DFT results

Task: estimate the rev-vdW-DF2 result for a bilayer of PtSSe (S-Pt-Se from the bottom) on PtSe2 in AbC AbC stacking (sites lettered from the bottom, anions in capitals, strained to a common lattice) (remark: not checked against measurements).
Answer: electrostatic potential step (vacuum above minus below) 394.0 mV, interlayer shear mode of rigid layers 29.3 cm-1 and interlayer breathing mode of rigid layers 29.0 cm-1

Q: What does RPBE//r2SCAN+rVV10 give for the ligand transfer F* + SiHCl(CH3)2 → Cl* + SiHF(CH3)2, which hands Cl to a top Zn atom (originally bonded to 5 F) on (110) ZnF2 surface (A = 1.65 nm² per surface cell) (remark: not checked against measurements)?
A: The energy of the most strongly bound state found (relative to the separated reactants) is -0.55 eV and the reaction energy (from the most strongly bound state found to the separated products) is 0.11 eV.

Task: estimate the transition-state theory on RPBE with r2SCAN+rVV10's prefactor result for an In adatom on Au(111) (remark: the same calculation in r2SCAN+rVV10 missed its lab check on barriers; only a scale, as the barrier is under 3 kT).
Answer: rate per path of hopping in the easiest direction (25 °C) 2.6e+11 s⁻¹, rate per path of hopping in the easiest direction (100 °C) 3.4e+11 s⁻¹, rate per path of hopping in the easiest direction (250 °C) 4.7e+11 s⁻¹ and rate per path of hopping in the easiest direction (400 °C) 5.7e+11 s⁻¹

Task: estimate the PBEsol on HSE06 geometries result for Si_C-B_C in 4H-silicon carbide (4H polytype, charge 0, spin 1/2, on the quasi-cubic site of C and the quasi-cubic site of C, about C1 symmetry, nucleus: Si with 3 C at 1.88 to 1.89 Å and 1 B at 1.98 Å, 1.98 Å from the atom with the most spin).
Answer: net spin on the atom (in its Voronoi cell) 0.076 electrons

Task: estimate the rev-vdW-DF2//r2SCAN+rVV10 result for the reaction O-H* + SiI4 → O-SiI3* + HI (first ligand exchange) on hydroxylated m-HfO2(-111) slab carrying 2.3 terminal OH and 2.3 bridging OH groups per square nanometre (lateral cell size 1.31 nm²) (remark: not checked against measurements; includes a rearrangement of the surface; the reference surface relaxed to a lower form; the surface rearranged as it relaxed).
Answer: adsorption energy before reaction (negative if bound) -1.11 eV

Task: estimate the rev-vdW-DF2 result for atomic P on the Al/Ru-terminated RuAl(110) surface (1.3 P atoms/nm², most stable site) (remark: this method missed its lab check on pure metals).
Answer: adsorption energy (P taken from gaseous PH3 minus 3/2 H2, negative if exothermic) -2.13 eV

Task: estimate the TASK on r2SCAN geometries result for Hf-doped InGaZnO4 (R3m, 4% of In sites, 4.9×10²⁰ cm⁻³) (layered crystal, Ga and Zn never sharing a layer, neutral dopant supercell, cell not relaxed after doping (undoped r2SCAN lattice), 3m site, no spin-orbit) (remark: the same calculation in HSE06 missed its lab check; another form is close in energy, and other methods may prefer it).
Answer: computed change in the band gap (undoped host with as many electrons in jellium) -0.011 eV, rise of the absorption edge (undoped host with as many electrons in jellium) 0.714 eV, optical effective mass (undoped host with as many electrons in jellium) 0.367 m_e and unscreened plasma energy (undoped host with as many electrons in jellium) 1.36 eV

Task: estimate the HSE06 ΔSCF on r2SCAN+rVV10 geometries result for an O atom (bonded to C, and to Ga of the surface; accepting an H bond from O) of intact adsorbed acetylacetone (enol) on clean (110) surface of In0.5Ga0.5As (adsorbed at a surface density of 0.69 × 10¹⁴ per cm²) (remark: its lab check passed, but had no case like this; the alloy is an ordered stand-in; less sure, as electrons probably drifted into a level that the hole pulls down).
Answer: core-level O 1s binding energy (from the vacuum level of the adsorbate-free surface, calibrated to one measured line) 537.38 eV

Q: What does HSE06 on r2SCAN geometries give for an O atom (bonded to 2 Ga and 1 Zn; 3.88 Å from the defect) at an O vacancy with one H 3.9 Å away (charge -1; as H on metal; the missing O was bonded to 2 Ga and 2 Zn; the metals nearest to the vacant site are Ga at 1.4 Å, Ga at 1.7 Å, Ga at 2.1 Å, Ga at 3.0 Å and Ga at 3.6 Å) in Ga-Zn-O in the amorphous phase (Ga:Zn at. ratio 5:1) (remark: such values missed their lab check; a learned potential made the glass; metals trap two of the electrons; the sign means little, as η is near 1)?
A: The quadrupole coupling C_Q of ¹⁷O is -4.24 MHz.

Q: What does DD-PBE0 on HSE06 geometries give for the Nb_Al defect in corundum (alumina) (charge +1, spin 1/2, about C1 symmetry, nucleus: Al with 6 O at 1.84 to 1.98 Å, 3.29 Å from the atom with the most spin) (remark: the isotropic part lacks core polarization)?
A: The isotropic ²⁷Al hyperfine coupling a is 19.1 MHz and the axial ²⁷Al hyperfine coupling b (A∥ = a + 2b) is 1.33 MHz.

Task: estimate the r2SCAN+rVV10 result for the reaction Si-O + H2 → Si-H + H-O of one molecule with one Si-O bond in Al2SiO5 (amorphous) (at one 1.57 Å bond between the attacked Si (bonded to 4 O) and the leaving O (bonded to 1 Si and 1 Al, bond angle 147°), selected for its low transition state) (remark: this method missed its lab check on reaction energies; a learned potential made the glass; the search is unsure in glasses with a metal; the attacked bond doesn't fully break).
Answer: free energy of reaction (each gas at 1 bar, 25 °C) 1.43 eV, free energy of reaction (each gas at 1 bar, 400 °C) 1.93 eV and free energy of reaction (each gas at 1 bar, 900 °C) 2.60 eV

Q: What does rev-vdW-DF2 give for CH2CHCH_ads on iridium (100) (remark: this method missed its lab check)?
A: The formation energy (against CH4(g) and H2(g)) is 1.51 eV.